First-principles data

r2SCAN ΔSCF on r2SCAN+rVV10 geometries predicts that an O atom (in C2H8NOSi; bonded to H and Si; accepting an H bond from O, donating an H bond to O) of the adsorbed product of the step O-SiH(NMe2)2* + H2O → O-SiH(NMe2)(OH)* + HNMe2 (earlier: SiH(NMe2)3 binds at O-H and loses NMe2 as HNMe2) on (101) face of alpha-cristobalite SiO2 carrying 4.9 hydroxyls per square nanometre as single silanols (at a coverage of 0.61/nm²) (remark: its lab check passed, but had no case like this; the product may have lower forms) has an O 1s binding energy (referenced to the vacuum level of the adsorbate-free surface, calibrated to one measured line) of 538.36 eV, an O 1s core-level shift with respect to the substrate line of 0.39 eV, an initial-state term of ΔE_B(O 1s) relative to the substrate line of 0.01 eV and an O 1s XPS shift due to final-state effects, measured from the substrate's own peak of 0.38 eV.
r2SCAN ΔSCF on r2SCAN+rVV10 geometries predicts that an O atom (bonded to H and C, and to Hf of the surface; donating an H bond to O) of intact adsorbed iPrOH on bare monoclinic HfO2(-111) (coverage 0.76 per nm²) (remark: its lab check passed, but had no case like this) has an O 1s binding energy (referenced to the vacuum level of the adsorbate-free surface, calibrated to one measured line) of 537.69 eV, an O 1s core-level shift with respect to the substrate line of 2.21 eV, an initial-state term of ΔE_B(O 1s) relative to the substrate line of 1.11 eV and an O 1s XPS shift due to final-state effects, measured from the substrate's own peak of 1.10 eV.